DFT results

VAlF5 [Immm] | r2SCAN+D3(BJ)-ATM (remark: doubtful: it includes the strain energy of another functional's geometry) | formation energy per atom: -3.47 eV per atom